{"compound": "a-In–Ga–Zn–O with cation ratio In:Ga:Zn = 2:1:2", "system": "O atom (bonded to 2 In, 1 Ga and 1 Zn; 3.53 Å from the defect) at an O vacancy holding two H (charge +2; as one H on metal and a hydroxyl; the missing O was bonded to 2 In and 2 Zn; nearest metals In at 2.2 Å, In at 2.6 Å, Zn at 2.7 Å, Zn at 3.0 Å and In at 3.8 Å)", "method": "LAK on r²SCAN geometries", "remark": "such values missed their lab check; a learned potential made the glass; the structure isn't a minimum in HSE06; the sign means little, as η is near 1", "C_Q (e²qQ/h) of ¹⁷O [MHz]": 0.65}